When Al2ScGaN4 [Cm] is calculated with PBEsol, the ΔE_f is -1.17 eV/atom.
We ran PBEsol on a freestanding sheet of WVS4 and found that its ΔE_f is -0.92 eV/atom.
We ran r²SCAN+rVV10 on ZrTi5N6 [C2/m, No. 12] and found that its ΔE_f is -2.00 eV/atom.
When Ti5NiBSi2 [Amm2] is calculated with PBEsol, the ΔE_f is -0.68 eV/atom.